Q: What does r²SCAN+rVV10 give for a loss peak (mostly the O-H stretch of weakly hydrogen-bonded OH bonded to Si) in the infrared difference spectrum (after less before, reacting groups only, field normal to the surface, 20 cm-1 line width) of the step O-H* + InMe3 → O-InMe2* + CH4 on OH-terminated α-cristobalite SiO2(101) with 4.9 single Si-OH groups per nm² (cell area 1.6 nm²) (remark: not checked against measurements; the product may have lower forms)?
A: The infrared intensity lost (per cell, as that of one line of the same height) is 18 km/mol.